isolated Ga atom dissolved in borosilicate glass (B/Si = 4/15), in the 0 charge state, mean over the most stable site of each cell | PBEsol on r2SCAN geometries (remark: not checked against measurements; the glass is a bond-switching model) | solution energy referenced to bulk Ga 2.51 eV | formation energy with μ_Ga set to the energy of an isolated Ga atom -0.55 eV
porous methylated silica glass (SiCOH) containing two CH3 groups per three Si (modeled by Si27C18O45H54), one triplet O2 molecule, lowest-energy site in one cell, centered 2.6 Å from the nearest atom of the pristine glass, shortest contact O–H 2.58 Å | r2SCAN+rVV10 (remark: not checked against measurements; the glass is a bond-switching model; the search can miss sites where the gas takes an electron or reacts) | incorporation energy relative to the isolated gas species (negative if bound) -0.21 eV | zero-point energy correction to the solution energy 0.02 eV
non-crystalline SiC hydrogenated to 42 at.% H (cell formula Si40C44H60), one NO molecule, lowest-energy site in one cell, centered 2.91 Å from the nearest atom of the pristine glass, shortest contact O–H 2.60 Å | PBE0-D3(BJ) on r2SCAN+rVV10 geometries (remark: not checked against measurements; the glass is a bond-switching model; the search can miss sites where the gas takes an electron or reacts) | incorporation energy relative to the isolated gas species (negative if bound) -0.31 eV
Ru atom dissolved interstitially in amorphous Cu50Ta50, largest interstitial voids as initial sites, relaxed, arithmetic mean over sites | r²SCAN (remark: not checked against measurements; a learned potential made the glass) | solution energy referenced to bulk Ru 0.09 eV